DFT results

Formula & Symmetry & System & Theory & Remark & Result & experiment \\
\hline
zinc-blende cadmium telluride & - & - & LAK & - & theoretical band gap 1.4 eV & band gap = 1.5 eV (sphalerite, at Γ) \\
Si2CGe & P63mc & P substituting for C, 1 in 8 & GGA-PBE & - & lattice constant a 3.542 Å; lattice constant c 11.88 Å; mean distance from the doped site to its 4 nearest neighbours 2.381 Å; change in volume per atom 4.790 % & - \\
AlCu & P4/mmm & (110) surface, 3.9 Å film & GGA-PBEsol & - & work function 4.5 eV & - \\
monoclinic zinc metastannate (ZnSnO3) & No. 12 & - & r²SCAN & - & electron effective mass 0.27 m_e & - \\
orthorhombic ordered WS0.5Se1.5 & No. 31 & two-dimensional (2D) nanosheet, 3-layer-thick film & DFT-LDA & doubtful & electron affinity 4.6 eV & - \\
ZrS2 & Pnma & - & r²SCAN & - & electron effective mass 0.81 m_e & - \\
tetragonal SrPbZrTiO6 & No. 82 & (100) surface plane, 8.6 Å slab & GGA-PBE & - & theoretical smallest direct gap 2.544 eV & - \\
tetragonal ScSi2TaO8 & No. 119 & Sb(Si) (site 2 of 2), site fraction 1/6 & GGA-PBEsol & - & theoretical widest gap near the Fermi level 2.610 eV; theoretical gap between filled and empty levels 0.080 eV & - \\
perovskite calcium stannate & - & - & DFT-LDA & - & formation energy -2.7 eV/atom & - \\
triclinic ordered InTe0.5Se0.5 & No. 1 & neutral V(Te) (site 1 of 4), 32-atom simulation cell, with respect to the elemental phases & optB88-vdW & doubtful: it includes the strain energy of another functional's geometry & formation energy 1.1 eV & - \\
monoclinic Y3LuO6 & No. 8 & - & GGA-PBEsol & - & electron effective mass 0.79 m_e & - \\
Pt & Fm-3m & - & GGA-PBEsol & doubtful & density of states within about 0.4 eV of the Fermi level 1.549 states/eV per atom & - \\